| crystal | space group | case | theory | result |
|---|---|---|---|---|
| rhombohedral KLuS2 (potassium lutetium sulfide) | R-3m | (10-11) surface plane, half a layer of K termination above S | r2SCAN | outward relaxation of surface K atoms relative to the slab center 0.19 Å |
| orthorhombic BaZnO2 (barium zinc oxide) | Cmcm | (100) surface plane, BaZnO2 termination above BaZnO2 | r2SCAN | outward relaxation of surface Ba atoms relative to the slab center -0.05 Å; outward relaxation of surface O atoms relative to the slab center -0.10 Å; outward relaxation of surface Zn atoms relative to the slab center -0.44 Å |